Calculated properties

r2SCAN predicts that Ba2BiCu2S5 (space group C2/m) has a bare plasma frequency ωpl of 1.32 eV, a vF,rms of 1.93 ×10⁵ m/s, a ρλ of 56.9 ×10⁻¹⁶ Ω m², a lowest plasma frequency ωp of 0.43 eV, a max. plasma freq. of 2.04 eV and a ρλ product along the best axis of 24.5 ×10⁻¹⁶ Ω m². r2SCAN predicts that tetragonal Sn3AuRh4Sr2 (space group P-4m2, tetragonal) has a n(Rh 4d) per atom summed over filled states of 8.6, a mean energy of the filled rhodium 4d states measured from the Fermi level of -2.18 eV, a n(Au 5d) per atom summed over filled states of 9.7, a mean energy of the filled gold 5d states measured from the Fermi level of -4.52 eV, a n(Sn 5s) per atom summed over filled states of 1.5 and a mean energy of the filled tin 5s states measured from the Fermi level of -7.85 eV. r2SCAN+U shifted to the HSE06 gap gives FeTiV4O12 (space group C2) a refractive index at 589 nm for light polarized almost perpendicular to the bc plane of 2.32, a refractive index at 589 nm at 9° to the c axis of 2.44 and a real part of the refractive index for E ∥ b at 589 nm of 2.55. HSE06 predicts that monoclinic FeCoRbCl6 (space group C2, monoclinic) has a calculated bandgap of 2.82 eV. r2SCAN+U predicts that rhombohedral U3CrRb2O12 (space group R-3m, rhombohedral) has an E_hull of 91 meV atom⁻¹ and a calculated density of 6.03 g/cc. r2SCAN predicts that tetragonal Zn2LaSi2 (space group I4/mmm, tetragonal) has an interband ε2 at 0.5 eV of 35, an interband ε2 at 0.75 eV of 34, an interband ε2 at 1 eV of 19, an interband ε2 at 1.25 eV of 21, an interband ε2 at 1.5 eV of 28 and an interband ε2 at 2 eV of 20. r2SCAN+rVV10 gives Cs2BaInBi2 (space group Pmc21) an average Bader charge of Cs of 0.63 e, an average Bader charge of Ba of 1.27 e, an average Bader charge of In of 0.01 e and an average Bader charge of Bi of -1.27 e. r2SCAN gives triclinic Ga2CuSe3S (space group P1, triclinic) an average Bader volume of Cu of 14.3 Å^3, an average Bader volume of Ga of 14.1 Å^3, an average Bader volume of Se of 29.5 Å^3 and an average Bader volume of S of 26.8 Å^3. r2SCAN predicts that orthorhombic SnNi4As3 (space group Imm2, orthorhombic) has an interband ε2 at 0.5 eV of 93, an interband ε2 at 0.75 eV of 46, an interband ε2 at 1 eV of 34, an interband ε2 at 1.25 eV of 28, an interband ε2 at 1.5 eV of 25 and an interband ε2 at 2 eV of 15. r2SCAN gives Ac2H2TeSe (space group P-3m1) a first-neighbor distance r(Ac–H) of 2.52 Å, a first-neighbor distance r(Ac–Se) of 3.24 Å and a first-neighbor distance r(H–Te) of 3.40 Å. r2SCAN shifted to the HSE06 gap gives orthorhombic SnCaRa (space group Pnma, orthorhombic) a calculated absorption threshold measured from the band-gap energy of 0.09 eV, a direct optical absorption onset E_onset at 10 μm⁻¹ of 1.34 eV, an absorption coefficient at 589 nm from direct transitions of 47 per μm and a theoretical maximum power conversion efficiency of a 0.5 μm thick solar cell from direct absorption of 19.8 %. r2SCAN gives cubic InAgCuMg (space group F-43m, cubic) an average volume per atom of 17.2 A^3/atom. r2SCAN predicts that rhombohedral IrZn2MgO6 (space group R3, rhombohedral) has an E_f of -1.51 eV/atom. r2SCAN+U predicts that monoclinic RaUP2O8 (space group C2/c, monoclinic) has a magnetic moment per atom of 0.17 Bohr magnetons per atom. r2SCAN predicts that tetragonal Au4CaBa3 (space group P4/mmm, tetragonal) has an E_f of -0.76 eV/atom. r2SCAN predicts that tetragonal ZnIr4Sc5 (space group P4/mmm, tetragonal) has a bare plasma frequency ωpl of 3.59 eV, a vF,rms of 6.21 ×10⁵ m/s, a ρλ of 25.8 ×10⁻¹⁶ Ω m², a lowest plasma frequency ωp of 3.54 eV, a max. plasma freq. of 3.69 eV and a ρλ product along the best axis of 25.6 ×10⁻¹⁶ Ω m². r2SCAN predicts that cubic RhCo5S8 (space group F-43m, cubic) has a Rh atomic magnetic moment μ(Rh) of -0.68 μB. r2SCAN predicts that orthorhombic Ag5IrMg6 (space group Immm, orthorhombic) has an interband ε2 at 3 eV of 6.4 and an interband ε2 at 5 eV of 3.8. r2SCAN predicts that VRu2Zn (space group Fm-3m) has a R at λ = 450 nm of 72 %, a R at λ = 550 nm of 66 %, a R at λ = 633 nm of 65 % and a R at λ = 650 nm of 65 %. r2SCAN+rVV10 gives K3GdI6 (space group C2) a n(K 3p) per atom summed over filled states of 6.0, an occupied K 3p band center relative to the valence band maximum of -12.46 eV, a n(Gd 5d) per atom summed over filled states of 1.8, a n(Gd 4f) per atom summed over filled states of 7.1, an occupied Gd 4f band center relative to the valence band maximum of -4.33 eV and a n(I 5p) per atom summed over filled states of 5.5. r2SCAN+rVV10 gives tetragonal Li2Rb2TeSe (space group P4mm, tetragonal) an average volume per atom of 28.9 A^3/atom. r2SCAN predicts that monoclinic PuLa2Ca3N6 (space group C2/m, monoclinic) has an E_f of -1.31 eV/atom. r2SCAN+rVV10 gives monoclinic C11H15NO2 (space group P21, monoclinic) a n(N 2p) per atom summed over filled states of 3.7 and an occupied N 2p band center relative to the valence band maximum of -5.47 eV. r2SCAN gives tetragonal RuFeTi6 (space group I4/mmm, tetragonal) a 3d-projected local density of states at the Fermi level per eV per titanium atom of 1.03, a 3d-projected local density of states at the Fermi level per eV per iron atom of 0.45 and a 4d-projected local density of states at the Fermi level per eV per ruthenium atom of 0.25.